First-principles data

Our DFT code (r2SCAN) run on GaSb with dopant densities of 10^20.62 cm⁻³ for Zn and 10^20 cm⁻³ for Te after growth at 700 °C with anion share 0.9 finished: decimal logarithm of the compensation charge density in cm⁻³ = 19.03, log₁₀ solid solubility (cm⁻³) = 20.88, solute supersaturation Δμ = -0.0435 eV
HSE06 defect energies in mass-action equilibrium run on crystal of Cu2O grown at anion share 1 and a temperature of 890 °C, with lithium doping of 10^16.1 per cm³ finished: decimal logarithm of the compensation charge density in cm⁻³ = 14.17
HSE (25% exact exchange, 33% in cubic BN) defect energies in mass action run on BAs, doped with 10^17 cm⁻³ Be, grown at 900 °C with anion share 1 (remark: an upper limit) finished: decimal logarithm of the compensation charge density in cm⁻³ = 12
HSE (33% exact exchange) defect energies in mass action run on InP, doped with 10^15.4 cm⁻³ Mg, grown at 600 °C with anion share 0.7 (remark: an upper limit) finished: decimal logarithm of the compensation charge density in cm⁻³ = 12
HSE06 defect energies with mass action run on WS2, doped with 10^20.35 cm⁻³ Ta, grown at 700 °C with anion share 0.6 (remark: an upper limit) finished: decimal logarithm of the compensation charge density in cm⁻³ = 12
VASP (PBEsol) run on Ge, doped with 10^20 cm⁻³ Al, grown at 850 °C (remark: an upper limit) finished: decimal logarithm of the compensation charge density in cm⁻³ = 12
VASP (PBEsol) run on carbon-doped GaAs grown at 400 °C and anion share 0 with a dopant concentration of 10^17 cm⁻³ (remark: an upper limit) finished: decimal logarithm of the compensation charge density in cm⁻³ = 12, log₁₀ solid solubility (cm⁻³) = 10.00
Our DFT code (r2SCAN) run on crystal of ZnTe grown at anion share 0.5 and a temperature of 700 °C, with arsenic doping of 10^17.9 per cm³ (remark: an upper limit) finished: decimal logarithm of the compensation charge density in cm⁻³ = 12
VASP (PBEsol) run on crystal of ZnTe grown at anion share 0.25 and a temperature of 700 °C, with arsenic doping of 10^18.3 per cm³ (remark: an upper limit) finished: decimal logarithm of the compensation charge density in cm⁻³ = 12
VASP (PBEsol with hybrid band edges) run on Ge, doped with 10^18.5 cm⁻³ Ga, grown at 700 °C (remark: an upper limit) finished: decimal logarithm of the compensation charge density in cm⁻³ = 12
Our DFT code (r2SCAN) run on crystal of GaAs grown at anion share 0 and a temperature of 900 °C, with magnesium doping of 10^16.2 per cm³ (remark: an upper limit) finished: decimal logarithm of the compensation charge density in cm⁻³ = 12
Our DFT code (r2SCAN) run on zinc-doped GaAs with a dopant concentration of 10^18.45 cm⁻³, annealed at 550 °C after growth at 600 °C, an anion share of 0.6 and a hydrogen partial pressure of 10^−1 bar (remark: an upper limit) finished: decimal logarithm of the compensation charge density in cm⁻³ = 12
Our DFT code (r2SCAN) run on crystal of WSe2 grown at anion share 0.1 and a temperature of 675 °C, with niobium doping of 10^18 per cm³ (remark: an upper limit) finished: decimal logarithm of the compensation charge density in cm⁻³ = 12
Our DFT code (r2SCAN) run on beryllium-doped GaAs containing 30 mol% GaP, with a dopant concentration of 10^16.87 cm⁻³, grown at 720 °C and anion share 0.4 (remark: an upper limit) finished: decimal logarithm of the compensation charge density in cm⁻³ = 12
Our DFT code (r2SCAN) run on crystal of SnO grown at anion share 1 and a temperature of 400 °C, with lithium doping of 10^17 per cm³ (remark: an upper limit) finished: decimal logarithm of the compensation charge density in cm⁻³ = 12
VASP (PBEsol with hybrid band edges) run on SnO, doped with 10^16.3 cm⁻³ Tl, grown at 400 °C with anion share 1 (remark: an upper limit) finished: decimal logarithm of the compensation charge density in cm⁻³ = 12
HSE06 defect energies in mass-action equilibrium run on CuGaO2 doped to 10^19.65 cm⁻³ with magnesium and prepared at a growth temperature of 600 °C, a copper share of 1 and an anion share of 0.67 (remark: an upper limit) finished: decimal logarithm of the compensation charge density in cm⁻³ = 12
HSE06 defect energies with mass action run on WS2–MoS2 alloy (10% MoS2) doped with Nb to 10^20.55 cm⁻³, grown at 800 °C, anion share 0.85 and a hydrogen partial pressure of 10^−2 bar, with a post-growth anneal at 500 °C (remark: hydrogen from H2 or its compound with the anion, whichever gives it the lower chemical potential; an upper limit) finished: decimal logarithm of the compensation charge density in cm⁻³ = 12
VASP (PBEsol) run on crystal of MoSe2 grown at anion share 0.7 and a temperature of 1100 °C, with niobium doping of 10^19.4 per cm³ (remark: an upper limit) finished: decimal logarithm of the compensation charge density in cm⁻³ = 12
Our DFT code (r2SCAN) run on as-grown diamond (C) with 10^18.5 cm⁻³ B doping (growth temperature 1600 °C) (remark: an upper limit) finished: decimal logarithm of the compensation charge density in cm⁻³ = 12
HSE (33% exact exchange) defect energies in mass action run on SnS, doped with 10^18.32 cm⁻³ Li, grown at 350 °C with anion share 1 and 10^−2 bar of hydrogen, annealed at 250 °C (remark: hydrogen from H2 or its compound with the anion, whichever gives it the lower chemical potential; an upper limit) finished: decimal logarithm of the compensation charge density in cm⁻³ = 12
VASP (PBEsol with hybrid band edges) run on crystal of germanium grown at 900 °C with beryllium impurities at a density of 10^17 cm⁻³ (remark: an upper limit) finished: decimal logarithm of the compensation charge density in cm⁻³ = 12
HSE (33% exact exchange) defect energies in mass action run on crystal of GaAs grown at anion share 0.3 and a temperature of 800 °C, with cadmium doping of 10^18.2 per cm³ (remark: an upper limit) finished: decimal logarithm of the compensation charge density in cm⁻³ = 12
HSE (33% exact exchange) defect energies in mass action run on crystal of GaP grown at anion share 0.3 and a temperature of 1000 °C, with beryllium doping of 10^17 per cm³ (remark: an upper limit) finished: decimal logarithm of the compensation charge density in cm⁻³ = 12
VASP (PBEsol with hybrid band edges) run on crystal of GaP grown at anion share 0 and a temperature of 750 °C, with beryllium doping of 10^15.6 per cm³ (remark: an upper limit) finished: decimal logarithm of the compensation charge density in cm⁻³ = 12
Our DFT code (r2SCAN) run on gallium-doped GeO2 with a dopant concentration of 10^15 cm⁻³, annealed at 1000 °C after growth at 1300 °C, an anion share of 1 and a hydrogen partial pressure of 10^0 bar (remark: hydrogen from H2 or its compound with the anion, whichever gives it the lower chemical potential; an upper limit) finished: decimal logarithm of the compensation charge density in cm⁻³ = 12
Our DFT code (r2SCAN) run on crystal of MoS2 grown at anion share 0.85 and a temperature of 700 °C, with niobium doping of 10^20.3 per cm³ (remark: an upper limit) finished: decimal logarithm of the compensation charge density in cm⁻³ = 12
VASP (PBEsol) run on 4H-SiC crystal grown in hydrogen (10^−1 bar, 1500 °C, anion share 1) with Al incorporated at 10^17.8 cm⁻³ and then heat-treated at 1200 °C (remark: hydrogen from H2 or its compound with the anion, whichever gives it the lower chemical potential; an upper limit) finished: decimal logarithm of the compensation charge density in cm⁻³ = 12
VASP (PBEsol) run on crystal of silicon grown at 1200 °C with boron impurities at a density of 10^16 cm⁻³ (remark: an upper limit) finished: decimal logarithm of the compensation charge density in cm⁻³ = 12